Calculated properties

1. Ni₃₄O₄₀Re₃ (I4/mmm, tetragonal): r²SCAN+U bulk modulus 188 GPa
2. MgMo2O4 (I-4m2): r²SCAN bulk modulus 160 GPa
3. C₂Sc₂Zr (P3̄m1, trigonal): r²SCAN bulk modulus 106 GPa
4. Al₂CaGe₂ (P3̄m1, trigonal): PBEsol bulk modulus 62 GPa
5. Ca₂N₃V (C2/c, monoclinic): r²SCAN bulk modulus 103 GPa
6. BRbS₂ (R3̄c, rhombohedral): r²SCAN bulk modulus 16 GPa
7. ordered Sr₀.₅Ca₀.₅Zn (Pmc2₁, orthorhombic): r²SCAN+rVV10 bulk modulus 31 GPa
8. AgCd2AlS4 (I-42m): r²SCAN+rVV10 bulk modulus 67 GPa
9. ordered Cd₀.₂₅Zn₀.₇₅Se (P4̄3m, cubic): r²SCAN+rVV10 bulk modulus 64 GPa
10. S₇Sc₅ (C2/m, monoclinic): PBEsol bulk modulus 92 GPa
11. B₄Ga₈O₁₈ (Cm, monoclinic): r²SCAN bulk modulus 145 GPa
12. ordered CdTe₀.₂₅Se₀.₅S₀.₂₅ (I4̄2m, tetragonal): r²SCAN+rVV10 bulk modulus 53 GPa